Calculated properties

compound; symmetry; system; theory; remark; A_iso(⁶⁹Ga) [MHz]; ⁶⁹Ga anisotropic hyperfine parameter b (A∥ = a + 2b) [MHz]
Ge; -; (Ga_Ge–Va_Ge) defect complex, at the measured lattice, charge 0, spin 1/2, about Cs symmetry, nucleus: Ga with 3 Ge at 2.42 to 2.43 Å, part of the defect, 3.98 Å from the atom with the most spin; PBEsol on HSE06 geometries; "sensitive to the k-mesh; the isotropic part lacks core polarization"; 24.0; -1.29
β-Ga2O3; C2/m; (Al_Ga–Ti_Ga) defect complex, charge 0, spin 1/2, on the Ga site with 6 O at a mean 2.00 Å and the Ga site with 6 O at a mean 2.00 Å, about C1 symmetry, nucleus: Ga with 4 O at 1.83 to 1.87 Å, 3.44 Å from the atom with the most spin; hybrid DFT (HSE06); "rough, as it's sensitive to the k-mesh; the isotropic part lacks core polarization"; 10.1; 0.61
zinc-blende GaP; F-43m; Pd on Ga's site, charge 0, spin 3/2, about Td symmetry, nucleus: Ga with 4 P at 2.36 Å, 6.67 Å from the atom with the most spin, mean of 12 alike; r²SCAN on HSE06 geometries; "the ground state is unsure; the isotropic part lacks core polarization; in a test radical the isotropic part was over 25% off the all-electron value"; -2.67; -0.12
GaN; -; (Be_Ga–Be_Ga) defect complex, charge -1, spin 1/2, about Cs symmetry, nucleus: Ga with 4 N at 1.95 Å, 5.13 Å from the atom with the most spin; r²SCAN on HSE06 geometries; "the isotropic part lacks core polarization; in a test radical the isotropic part was over 25% off the all-electron value"; 2.58; 1.59
GaAs; -; (As_Ga–Te_As) defect complex, charge 0, spin 1/2, about C3v symmetry, nucleus: Ga with 4 As at 2.45 to 2.46 Å, 3.18 Å from the atom with the most spin, mean of 3 alike; r²SCAN on HSE06 geometries; "rough, as it's sensitive to the k-mesh; the isotropic part lacks core polarization; in a test radical the isotropic part was over 25% off the all-electron value"; -10.6; -1.61
α-Al2O3; -; (C_O–Ga_Al) defect complex, charge +3, spin 1/2, about C1 symmetry, nucleus: Ga with 5 O at 1.91 to 2.05 Å and 1 C at 2.12 Å, part of the defect, 2.12 Å from the atom with the most spin; hybrid DFT (HSE06); the isotropic part lacks core polarization; 96.8; 19.0